DFT results

- Pt4NiCa2Ge3 (P-4m2): HSE06 hybrid DFT calculated VBM–CBM gap 0.0 eV